Simulation summary

* trigonal Co9B2CSn3 (P-3m1, no. 164): r2SCAN calculated bandgap energy 0.00 eV
* tolbachite (copper(II) chloride), two-dimensional crystal, 1-layer-thick film: LDA calculated bandgap energy 0.00 eV
* In4SbTe3 (I4/mmm), (100) surface, 9.2 Å film: HSE06 calculated bandgap energy 0.00 eV
* monoclinic AuCoHf2 (100) surface (P21/m, no. 11), film 10.0 angstroms in thickness: MS-PBEl calculated bandgap energy 0.00 eV